DFT results

Formula, Case, Functional, Remark, Core-level N 1s binding-energy shift (relative to N bonded to 2 C and Si in gaseous SiH2(NEt2)2) [eV], Initial-state part of the N 1s shift (relative to N bonded to 2 C and Si in gaseous SiH2(NEt2)2) [eV], Final-state (screening) part of the N 1s shift (relative to N bonded to 2 C and Si in gaseous SiH2(NEt2)2) [eV]
OH-terminated amorphous SiO2 (4.1 OH nm⁻²), "N atom (in C4H12NSi; bonded to 2 C and Si; accepting an H bond from O) of the adsorbed product of the step O-H* + SiH2(NEt2)2 → O-SiH2(NEt2)* + HNEt2, areal coverage of 0.69 per square nanometer", r²SCAN ΔSCF on r²SCAN+rVV10 geometries, "not checked against measurements; one small patch, and a learned potential made the glass; the surface is metastable, as it has a lower form; the product may have lower forms", 0.84, 1.45, -0.61